DFT results

trigonal MnS₂O₆F₂ (manganese(II) fluorosulfate) in P3̄, no. 147, 2D sheet, 3L
functional: rVV10
E_vac − E_VBM: 6.4 eV

Mg2HgO3 in C2/m
functional: MACE-MPA-0+D3(BJ) (machine-learned potential)
remark: doubtful: the cell and its end members may not have kept one structure
mixing enthalpy with respect to P3221 HgO and P3221 MgO: 179.3 meV/atom

MgPb2S3 in P-3m1, (10-10) surface, 13.8 Å film
functional: DFT (r2SCAN)
conduction band minimum below the vacuum level: 3.6 eV

orthorhombic Pu (plutonium) in Fddd, no. 70, (010) facet, 6.9 Å slab
functional: DFT (r2SCAN)
work function φ: 3.2 eV

hexagonal Zr₃Ir₂RhGa₃(101̄0) surface in P6̄2m, no. 189, 18.6 Å slab
functional: r²SCAN+SOC
remark: doubtful: it includes the strain energy of another functional's geometry
surface energy: 2.2 J m-2

tetragonal V₂CrCo(110) surface in P4/mmm, no. 123, 8.1 Å slab
functional: DFT-PBEsol
near-Fermi-level density of states (DOS, window half-width ≈ 0.2 eV): 1.081 states/eV per atom
spin polarisation in the vicinity of the Fermi level: 1.96 %
max. atomic spin moment ms: 0.304 Bohr magnetons

rhombohedral ZnInAsSe in R3m, no. 160
functional: hybrid DFT (HSE06)
cell volume per atom: 26 Å3/atom

monoclinic WTi₇Si₅Ge₃ in Pm, no. 6
functional: DFT-PBEsol
near-Fermi-level density of states (DOS, window half-width ≈ 0.4 eV): 0.630 states/eV per atom